Calculated properties

At the rev-vdW-DF2 level, Pt(CH2CCH2) on the (111) surface of platinum (remark: this method missed its lab check) shows a formation energy referenced to solid Pt and gas-phase CH4 and H2 of 3.18 eV.
According to RPBE, H interface diffusion at the Ir(111) ∥ TaN(0001) CSL interface (WC-type TaN, Ta termination) (commensurate 16:13 interface supercell, rotated 13.9°, TaN strained 2.7%/2.7%) (remark: the same calculation in r2SCAN missed its lab check; an idealized interface) has an interstitial H migration energy along [-101] of 1.14 eV and an interstitial H migration energy along [1-21] of 1.14 eV.
According to LAK on r²SCAN geometries, an O atom (bonded to 1 Ga and 2 Zn; 3.13 Å from the defect) at an O vacancy holding one H (charge +1; as H on metal; the missing O was bonded to 1 Ga and 3 Zn; nearest metals Zn at 2.0 Å, Zn at 2.0 Å, Ga at 2.1 Å, Zn at 2.1 Å and Ga at 3.2 Å) in amorphous GaZnO_x (Ga/Zn = 1/1) (remark: such values missed their lab check; a learned potential made the glass) has a ¹⁷O quadrupolar coupling constant C_Q of 4.22 MHz.
According to r²SCAN+rVV10 + harmonic transition-state theory on rescaled rev-vdW-DF2 geometries and vibrations, upward diffusion of subsurface oxygen at the Si/Ti-terminated (0001) facet of Ti5Si3 (O areal density 2.1 nm⁻², from the energetically preferred site 2.15–4.3 Å below the surface to that in the top 2.15 Å) (remark: not checked against measurements; the slab may have a lower magnetic state) has a log₁₀[k(200 °C)/s⁻¹] of -17.5, a log₁₀[k(300 °C)/s⁻¹] of -12.2 and a log₁₀[k(400 °C)/s⁻¹] of -8.5.
At the r²SCAN level, Al3Sc (Pm-3m) (L12 structure, under a constant hydrostatic pressure of 4 GPa, in tension along [111], other stresses relaxed, stress and strain counted from the hydrostatic state) shows a length of the most stretched Al–Al bond at 12.5% tensile strain of 3.080 Å and a length of the most stretched Al–Al bond at 15% tensile strain of 3.128 Å.
At the binary-encounter-Bethe (BEB) theory on Hartree-Fock orbitals with an ωB97M-V threshold level, gaseous SbH2(NiPr2) (name: (diisopropylamido)dihydridoantimony) (remark: not checked against measurements) shows an electron collisional ionisation rate coefficient in a Maxwellian plasma with kT_e = 2 eV of 8.6e-16 m³/s, an electron collisional ionisation rate coefficient in a Maxwellian plasma with kT_e = 3 eV of 5.7e-15 m³/s, an electron collisional ionisation rate coefficient in a Maxwellian plasma with kT_e = 5 eV of 3.3e-14 m³/s and an electron collisional ionisation rate coefficient in a Maxwellian plasma with kT_e = 10 eV of 1.7e-13 m³/s.
At the optB88-vdW on rev-vdW-DF2 geometries level, an ordered monolayer of the sulfonic acid C18H38O3S (R-SO3H → RSO3* + ½ H2, R = octadecyl) on bare (110)-oriented tantalum surface (4.35 molecules per square nanometre, with 1 in the computational cell) (remark: not checked against measurements; noisy by about 0.05 eV) shows a bare-surface work function Φ0 of 4.99 eV.
At the r²SCAN+rVV10 level, the etch step (*Ge)2(*GeH)Ge(OH) + HBr(g) → (*Ge)2GeBr(OH) + *GeH2 (HBr breaking the Ge-Ge dimer bond) on Ge(100)-(2×1), with one OH and one H on each dimer, and every OH on the same side of the row (at the Ge that starts bonded to O at 1.80, Ge at 2.44, Ge at 2.45 and Ge at 2.51 Å, whose 2.51 Å bond breaks, 1.28 nm² cell) (remark: a proton is already shared or passed in the adsorbed state) shows a ZPE correction to Ea (adsorbed state → TS) of -0.17 eV and a ΔZPE_ads (before reaction) of 0.15 eV.
At the r²SCAN+rVV10 level, Si at the Cu(111)/h-BN interface (coherent, 2 BN layers) (substitution at the most compressed Cu site, coverage one solute per 0.66 nm², 1 and 1 surface cells matched, relative rotation 0°, BN strained 0.7% and 0.7%) (remark: not checked against measurements; an idealized interface, with no sites tried inside the BN) shows an impurity segregation energy with respect to the substitutional position in bulk Cu (negative = attractive) of 0.13 eV.
According to GGA-PBEsol, Al diffusion along the Σ7 (111) twist grain boundary in fcc Cu (remark: the same calculation in r2SCAN missed its lab check) has a relative stability of substitutional Al (energy above the lowest-energy Al state there) of 0.00 eV and an energy of the Al_Cu–v_Cu pair above the most favourable Al configuration there of 0.55 eV.
According to RPBE on r²SCAN geometries, yttrium diffusing by the vacancy mechanism in cubic Os-Al compound OsAl (Pm-3m) (substituting for Al, as a complex with a vacant Al site) (remark: the same calculation in r2SCAN missed its lab check; an upper bound) has an activation energy for diffusion with a frozen-in vacancy concentration of 3.34 eV.
At the optB86b-vdW level, a parallel bilayer of MgBr2 sliding from AbC AbC to AbC BcA stacking (sites lettered from the bottom, anions in capitals) (remark: not checked against measurements; sensitive to the choice of valence shells) shows an Eb (AbC AbC) of 15.90 meV/Å², a sliding barrier out of AbC AbC stacking of 12.37 meV per unit cell, a ΔEb/A for sliding out of AbC AbC stacking of 0.976 meV/Å², an interlayer slip barrier from AbC BcA stacking of 9.97 meV per unit cell and a theoretical interlayer shear strength, sliding out of AbC AbC stacking of 216 MPa.
At the optB88-vdW//rev-vdW-DF2 level, cleavage of SiHI3* into SiHI2* + I* on a δ-Ni2Si(100) slab (cell axes b < a < c) terminated by Ni and pre-covered by 15.3 Si per nm² (in-plane cell area 1.05 nm²) (remark: the same calculation in rev-vdW-DF2 missed its lab check on clean surfaces' barriers) shows a forward barrier Ea,fwd, referenced to the adsorbed reactant of 0.46 eV, a reverse Ea relative to isolated adsorbed products of 1.56 eV and an energy of the activated complex relative to the reactant in the gas phase of -0.45 eV.
At the transition-state theory with Eckart tunneling on ωB97M-V//ωB97X-D3(BJ) level, the gas-phase protolysis Ti(CH3)Cl3 + HCOOH → Ti(HCOO)Cl3 + CH4 (remark: this method missed its lab check on rates) shows a log10 of the per-collision reaction probability at 100 °C in the high-pressure limit of -10.6, a log10 of the per-collision reaction probability at 200 °C in the high-pressure limit of -9.7, a log10 of the per-collision reaction probability at 300 °C in the high-pressure limit of -9.1 and a log10 of the per-collision reaction probability at 400 °C in the high-pressure limit of -8.6.
At the GGA-PBEsol level, Sn at the Ru(0001)/N-terminated WC-type TaN(0001) coincidence interface (area per solute 1.01 nm², supercell with 16:13 surface cells, rotation angle 13.9°, in-plane strains in TaN of 2.2% and 2.2%) (remark: not checked against measurements; an idealized interface, with no sites tried inside the TaN) shows a solute segregation energy to the lowest-energy site from a substitutional site in bulk Ru (negative if bound) of -0.46 eV.
At the rev-vdW-DF2 level, the reaction Co(iPr-amd)2(g) + 2 BH3(g) → Co(s) + 2 BH2N(C(CH3)(NCH(CH3)2))(CH(CH3)2)(g) + H2(g) (iPr-amd: N,N'-diisopropylacetamidinate) (remark: this method missed its lab check, putting depositions too far uphill) shows a reaction energy (electronic) of -4.85 eV, a reaction Gibbs energy at 200 °C with all gaseous species at partial pressures of 1 bar of -4.80 eV, a reaction Gibbs energy at 300 °C with all gaseous species at partial pressures of 1 bar of -4.80 eV and a reaction Gibbs energy at 400 °C with all gaseous species at partial pressures of 1 bar of -4.80 eV.
According to BEEF-vdW + harmonic transition-state theory on rescaled rev-vdW-DF2 geometries and vibrations, subsurface C migration toward the (111) surface of Mo (θ_C = 1.9 nm⁻², IS: lowest subsurface minimum at depth ≤ 2.15 Å, FS: lowest on-surface minimum) (remark: the same calculation in rev-vdW-DF2 missed its lab check) has a log₁₀[k(200 °C)/s⁻¹] of -2.2, a log₁₀[k(300 °C)/s⁻¹] of 0.5 and a log₁₀[k(400 °C)/s⁻¹] of 2.4.
At the PBE0-D3(BJ)//ωB97X-D3(BJ) level, the pre-reaction complex in the gas-phase reaction of WCl5 with Si(NH2)(OSiH3)3 to give W(NHSi(OSiH3)3)Cl4 and HCl (doublet; second reactant: a molecular model of an amino group on oxide; surface modeled: silicon oxynitride) (remark: not checked against measurements; strong spin-orbit coupling is left out) shows an enthalpy relative to the separated reactants at 298 K of -116.1 kJ mol⁻¹.
At the LDA level, polar orthorhombic HfO2 (space group 29) with cation-site Na at 6.25% and compensating O vacancies on 4.69% of the O sublattice (zero external stress, single Hf30Na2O61 SQS cell, lowest-lying free (unconstrained) switching path found, 32-f.u. cell) (remark: not checked against measurements; the path passes a structure below both polar states) shows a ferroelectric switching barrier of 10.2 meV per formula unit.
At the HSE level, a rhenium dopant on a silicon site in β-Si3N4 (charge +2, spin 1/2, about Cs symmetry, nucleus: N with 2 Si at 1.79 Å and 1 Re at 1.87 Å, 1.87 Å from the atom with the most spin) shows a p-projected spin magnetization within the atom's PAW sphere of 0.108 electrons.
At the LAK on r²SCAN geometries level, an In atom (neighbours O at 2.08, 2.10, 2.15, 2.15 and 2.18 Å; nearest metal Ga at 3.05 Å; 4.96 Å from the defect) at an O vacancy holding one H (charge 0; as H on metal; the missing O was bonded to 1 In, 1 Ga and 2 Zn; nearest metals Zn at 1.9 Å, Ga at 1.9 Å, Zn at 2.4 Å, In at 2.4 Å and Ga at 2.6 Å) in amorphous multicomponent oxide with In, Ga and Zn cations in a mole ratio of 3:2:1 (remark: not checked against measurements; a learned potential made the glass; the isotropic part lacks core polarization; this form is never the stable one in HSE06) shows a ¹¹⁵In hyperfine tensor average (Axx + Ayy + Azz)/3 of 23.5 MHz, a principal hyperfine parameter Aii of ¹¹⁵In (smallest in magnitude) of 21.5 MHz, a ¹¹⁵In hyperfine interaction along the principal axis of second-strongest coupling of 22.0 MHz and a ¹¹⁵In hyperfine coupling tensor principal component (largest in magnitude) of 27.1 MHz.
At the TASK on r²SCAN+rVV10 geometries level, 2H-MoS2 (P63/mmc) with a substitutional Ta_Mo density of 5.8×10²⁰ cm⁻³ (3.12% of the Mo sublattice) (layered bulk crystal, periodic neutral dopants, pristine r2SCAN+rVV10 cell, no SOC) (remark: not checked against measurements) shows a number of valence-band holes per acceptor of 1.
At the binary-encounter-Bethe (BEB) theory on G0W0 levels//ωB97X-D3(BJ) level, gaseous Mg(NH2)(OiPr) (name: amido(isopropoxo)magnesium) (remark: this method missed its lab check) shows a maximum total EI cross section of 16.7 Å².
At the r²SCAN level, a pair made of an yttrium dopant on an aluminum site and a boron dopant on an aluminum site in 2H-AlN (charge -1, Cs symmetry, local vibrational mode: the 2nd highest of 3, mostly of atoms other than the defect's B, in a phonon gap) shows a fraction of the mode's kinetic energy on an N atom 1.60 Å from the defect's B (larger fraction of 2 such atoms) of 0.28, a squared amplitude of the normalised mass-weighted eigenvector on one N atom at a distance of 1.52 Å from the defect B of 0.13, a squared amplitude of the normalised mass-weighted eigenvector on one Al atom at a distance of 2.40 Å from the defect B of 0.10, a fractional contribution to the mode's kinetic energy from the smaller contributor of 2 nitrogen atoms 1.60 Å from the defect's boron of 0.08 and a KE(defect B)/KE(mode) of 0.07.